First-principles data

At the DFT (r2SCAN) level, a substitutional Sn atom (Sn(Ag)) in Ag (remark: the same calculation in PBEsol missed its lab check) shows a principal value of the isotropic elastic dipole tensor, P (positive = expansive) of 3.7 eV. According to hybrid DFT (HSE06), a Ga dopant on a Mg site (Ga(Mg)) in Mg1 O1 (lowest-energy configuration for each charge state) (remark: not checked against measurements) has a triply degenerate eigenvalue of the elastic dipole tensor (q = +1, E_F = E_v, > 0 for dilatation of the crystal) of -0.6 eV. According to DFT (r2SCAN), Fe on Al's site in B2 RuAl in Pm-3m (remark: not checked against measurements) has a principal value of the isotropic elastic dipole tensor, P (positive = expansive) of -1.3 eV. According to DFT (r2SCAN), Al on Si's site in 3C-SiC in F-43m (in its lowest form at each charge) (remark: not checked against measurements) has a triply degenerate eigenvalue of the elastic dipole tensor (q = -1, E_F = E_v, > 0 for dilatation of the crystal) of 5.3 eV. At the DD-r2SCAN level, a substitutional Mg atom (Mg(Si)) in Si (lowest-energy configuration for each charge state) (remark: the spin is unsure) shows a triply degenerate eigenvalue of the elastic dipole tensor (q = +1, E_F = E_v, > 0 for dilatation of the crystal) of 7.7 eV. According to RPBE, vanadium (V, which isn't a vacancy) on Ti's site in rock-salt TiN in Fm-3m (remark: not checked against measurements) has a principal value of the isotropic elastic dipole tensor, P (positive = expansive) of -2.3 eV. According to DD-r2SCAN, Ga on C's site in C in Fd-3m (in its lowest form at each charge) has a triply degenerate eigenvalue of the elastic dipole tensor (q = -1, E_F = E_v, > 0 for dilatation of the crystal) of 31.8 eV. At the DFT (r2SCAN) level, the Co interstitial (Co(i)) in zinc-blende Si0.5Ge0.5 (ordered phase of the alloy, minimum-energy defect configuration at each q) (remark: the spin is unsure; not checked against measurements) shows an isotropic elastic dipole in charge state 0 (positive for lattice expansion) of 2.3 eV. According to DFT (PBEsol), an Y dopant on a Ta site (Y(Ta)) in rock-salt TaC in Fm-3m (remark: not checked against measurements) has a principal value of the isotropic elastic dipole tensor, P (positive = expansive) of 13.4 eV. At the DFT (PBEsol) level, a B dopant on a N site (B(N)) in cubic ZrN (remark: not checked against measurements) shows a principal value of the isotropic elastic dipole tensor, P (positive = expansive) of 7.7 eV. According to DD-r2SCAN, a substitutional Co atom (Co(Ge)) in Ge (lowest-energy configuration for each charge state) has a triply degenerate eigenvalue of the elastic dipole tensor (q = -2, E_F = E_v, > 0 for dilatation of the crystal) of -0.6 eV. At the DFT (PBEsol) level, a substitutional Au atom (Au(Rh)) in Rh (remark: this method missed its lab check) shows a principal value of the isotropic elastic dipole tensor, P (positive = expansive) of 6.2 eV. According to RPBE, a substitutional Pd atom (Pd(Au)) in Au (remark: the same calculation in PBEsol missed its lab check) has a principal value of the isotropic elastic dipole tensor, P (positive = expansive) of -2.3 eV. At the DFT (PBEsol) level, a substitutional Li atom (Li(Ir)) in Ir (remark: this method missed its lab check) shows a principal value of the isotropic elastic dipole tensor, P (positive = expansive) of -6.3 eV. According to RPBE, Co on Ti's site in rock-salt TiC in Fm-3m (remark: not checked against measurements) has a principal value of the isotropic elastic dipole tensor, P (positive = expansive) of -5.5 eV. At the DFT (PBEsol) level, a substitutional vanadium atom in Pt (remark: this method missed its lab check) shows a principal value of the isotropic elastic dipole tensor, P (positive = expansive) of -4.6 eV. At the DFT (r2SCAN) level, a Sc dopant on a Ni site (Sc(Ni)) in B2 NiAl in Pm-3m (remark: not checked against measurements) shows a principal value of the isotropic elastic dipole tensor, P (positive = expansive) of 15.7 eV. At the DFT (PBEsol) level, Cu on Fe's site in bcc Fe in Im-3m (remark: the same calculation in RPBE missed its lab check) shows a principal value of the isotropic elastic dipole tensor, P (positive = expansive) of 0.7 eV. At the DFT (r2SCAN) level, a W dopant on a Ga site (W(Ga)) in Ga1 P1 (lowest-energy configuration for each charge state) (remark: not checked against measurements) shows a triply degenerate eigenvalue of the elastic dipole tensor (q = +1, E_F = E_v, > 0 for dilatation of the crystal) of 2.6 eV. According to RPBE, Zn on Cu's site in Cu in Fm-3m (remark: the same calculation in PBEsol missed its lab check) has a principal value of the isotropic elastic dipole tensor, P (positive = expansive) of 1.7 eV. According to DFT (r2SCAN), a substitutional Zn atom (Zn(Ta)) in bcc Ta (remark: the same calculation in PBEsol missed its lab check) has a principal value of the isotropic elastic dipole tensor, P (positive = expansive) of -4.2 eV. According to DFT (r2SCAN), a substitutional Sb atom (Sb(Mo)) in Mo (remark: the same calculation in PBEsol missed its lab check) has a principal value of the isotropic elastic dipole tensor, P (positive = expansive) of 6.2 eV. At the DFT (r2SCAN) level, a C dopant on an As site (C(As)) in Al1 As1 (lowest-energy configuration for each charge state) (remark: not checked against measurements) shows a triply degenerate eigenvalue of the elastic dipole tensor (q = -1, E_F = E_v, > 0 for dilatation of the crystal) of -13.6 eV. At the DD-r2SCAN level, a C dopant on a P site (C(P)) in In1 P1 (lowest-energy configuration for each charge state) shows a triply degenerate eigenvalue of the elastic dipole tensor (q = -1, E_F = E_v, > 0 for dilatation of the crystal) of -9.8 eV.